{"compound": "ordered Ga0.625Al0.375Se", "space_group": "No. 156", "system": "-2% biaxial strain in the (0001) plane", "method": "PBE+D3(BJ)", "orientationally averaged effective hole mass (harmonic average) [m_e]": 0.362, "strain-induced change in total energy [meV/atom]": 7.219, "average of the two in-plane principal stresses (tension taken as positive) [GPa]": -2.444}